Simulation summary

* Al5Ga3N8 (space group Cm): PBE+D3(BJ) (remark: doubtful: it includes the strain energy of another functional's geometry) formation energy referenced to the P63mc phases of GaN and AlN 2.363 meV/atom